Computed values

When Hf2CoN2 (I4/mmm, #139) (compare: mixture) is calculated with PBEsol against the same mixture relaxed again, the energy in PBEsol above the mixture of its competing phases is -17 meV per atom. We ran PBEsol against the same mixture relaxed again on Zr6ScN8 (Fm-3m, #225) (compare: mixture) and found that its energy in PBEsol above the mixture of its competing phases is 18 meV per atom. When HfScGe4 (Amm2, #38) (compare: mixture) is calculated with PBEsol against the same mixture relaxed again, the energy in PBEsol above the mixture of its competing phases is -42 meV per atom. We ran PBEsol against the same mixture relaxed again on WIn6O12 (R-3, #148) (compare: mixture) and found that its energy in PBEsol above the mixture of its competing phases is 6 meV per atom. We ran PBEsol against the same mixture relaxed again on Cu2MgLa (P63/mmc, #194) (compare: mixture) and found that its energy in PBEsol above the mixture of its competing phases is 24 meV per atom. When InCdAsS (R3m, #160) (compare: mixture) is calculated with PBEsol against the same mixture relaxed again, the energy in PBEsol above the mixture of its competing phases is 21 meV per atom. We ran PBEsol against the same mixture relaxed again on NiZnLa2O6 (R-3, #148) (compare: mixture) and found that its energy in PBEsol above the mixture of its competing phases is -33 meV per atom. When Mo6NdTe8 (R-3, #148) (compare: mixture) is calculated with PBEsol against the same mixture, the energy in PBEsol above the mixture of its competing phases is 40 meV per atom. When CuGe2As3 (Cc) (compare: mixture) is calculated with PBEsol against the same mixture relaxed again, the energy in PBEsol above the mixture of its competing phases is 6 meV per atom. When Sr2Rh12Si7 (P-6) (compare: mixture) is calculated with PBEsol against the same mixture relaxed again, the energy in PBEsol above the mixture of its competing phases is 0.0 meV per atom. We ran PBEsol against the same mixture relaxed again on Ruddlesden-Popper Ti2Ca3O7 (compare: mixture) and found that its energy in PBEsol above the mixture of its competing phases is 8 meV per atom. We ran PBEsol against the same mixture relaxed again on Co3O5B (Pbam, #55) (compare: mixture) and found that its energy in PBEsol above the mixture of its competing phases is 71 meV per atom. When Co5LaGe3 (Cmcm, #63) (compare: mixture) is calculated with PBEsol against the same mixture relaxed again, the energy in PBEsol above the mixture of its competing phases is 34 meV per atom. When ordered Mg0.25Zn0.75Te (I-42m, #121) (compare: mixture) is calculated with PBEsol against the same mixture relaxed again, the energy in PBEsol above the mixture of its competing phases is 13 meV per atom. When scandium digermanide (Cmcm, #63) (compare: mixture) is calculated with PBEsol against the same mixture relaxed again, the energy in PBEsol above the mixture of its competing phases is -51 meV per atom. We ran PBEsol against the same mixture relaxed again on Nb2RuB2 (P4/mnc) (compare: mixture) and found that its energy in PBEsol above the mixture of its competing phases is 31 meV per atom.